Simulation summary

Q: What does r2SCAN meta-GGA give for the (111) surface plane of NbMo4Si3 (I4/mcm, no. 140)?
A: The surface energy is 2.4 J/m^2.

Q: What does r2SCAN meta-GGA give for the (010) surface of Na2MnSe2 (Ibam)?
A: The surface energy is 0.3 J/m^2.

Task: estimate the r2SCAN+rVV10 result for the (21-34) surface of Pb2TeSe (R-3m).
Answer: surface energy 0.4 J/m^2

Task: estimate the r2SCAN meta-GGA result for the (103) surface plane of ZnBeO2 (I-42d, no. 122).
Answer: surface energy 1.6 J/m^2

Q: What does r2SCAN+U give for the (010) surface plane of Y2FeCrO6 (P21/c, no. 14)?
A: The surface energy is 1.6 J/m^2.

Task: estimate the r2SCAN+U+rVV10 result for the (110) surface plane of Sr2CuO3 (Immm, no. 71).
Answer: surface energy 1.1 J/m^2

Task: estimate the r2SCAN meta-GGA result for the (331) surface of NpNi4Pt (F-43m).
Answer: surface energy 1.9 J/m^2

Q: What does r2SCAN meta-GGA give for the (10-11) surface plane of LaLuO2 (R-3m, no. 166)?
A: The surface energy is 1.2 J/m^2.

Q: What does r2SCAN+rVV10 give for the (001) surface plane of TiNi2Cu (Pmmn, no. 59) (non-spin-polarized)?
A: The surface energy is 2.5 J/m^2.

Q: What does r2SCAN meta-GGA give for the (11-20) surface plane of GdCd3 (P63/mmc, no. 194)?
A: The surface energy is 0.9 J/m^2.

Task: estimate the r2SCAN meta-GGA result for the (100) surface plane of rutile SnO2 (P42/mnm, no. 136).
Answer: surface energy 1.5 J/m^2

Task: estimate the r2SCAN meta-GGA result for the (0001) surface plane of Sr2Mg12Pt7 (P-6, no. 174).
Answer: surface energy 1.0 J/m^2

Q: What does r2SCAN meta-GGA give for the (11-2) surface plane of Gd2ZrO5 (C2/c, no. 15)?
A: The surface energy is 0.9 J/m^2.

Task: estimate the r2SCAN meta-GGA result for the (211) surface plane of Ti3Al2O (P4132, no. 213).
Answer: surface energy 2.0 J/m^2

Task: estimate the r2SCAN meta-GGA result for the (211) surface of Ti6ON2 (P42/mnm).
Answer: surface energy 2.5 J/m^2

Task: estimate the r2SCAN+rVV10 result for the (11-2) surface plane of Sr2Pd2Sb (C2/c, no. 15).
Answer: surface energy 0.9 J/m^2

Q: What does r2SCAN+U give for the (111) surface plane of Cu3SiO4 (I-42m, no. 121) (remark: perhaps lowered by a distortion)?
A: The surface energy is 0.7 J/m^2.

Q: What does r2SCAN meta-GGA give for the (041) surface of GdHgCd2 (Cmcm)?
A: The surface energy is 0.8 J/m^2.

Task: estimate the r2SCAN meta-GGA result for the (110) surface plane of CsCl-type OsSi.
Answer: surface energy 1.9 J/m^2

Task: estimate the r2SCAN+rVV10 result for the (201) surface plane of HgTeSe2 (C2/m, no. 12).
Answer: surface energy 0.3 J/m^2

Q: What does r2SCAN meta-GGA give for the (114) surface plane of Ca3Cu4Sn4 (Immm, no. 71)?
A: The surface energy is 0.8 J/m^2.

Task: estimate the r2SCAN meta-GGA result for the (102) surface plane of LiCu2TaSe4 (P-42m, no. 111).
Answer: surface energy 0.4 J/m^2

Task: estimate the r2SCAN meta-GGA result for the (131) surface of NbMoB (Cmcm).
Answer: surface energy 3.2 J/m^2

Task: estimate the r2SCAN meta-GGA result for the (20-1) surface of ScSe2 (C2/m).
Answer: surface energy 0.3 J/m^2